intermediate in the aqueous oxidation of the Si-Si bond of Si(SiH3)(OH)2-SiH3 (a cluster model of silicon) by peracetic acid with HF, 3 further explicit waters, etchant at 1 mol/L, its parts already together, multistep oxidation; at this point: adduct; B3LYP-D4/C-PCM; Si-Si distance (bond to the leaving group): 2.371 Å